Simulation summary

Within r²SCAN, RuZrO4 (P21/c) is found to have a largest atomic magnetic moment of 0.55 Bohr magnetons, a net magnetization of 0.00 T and an E(lowest non-FM order) − E(FM) of -33 meV per magnetic atom.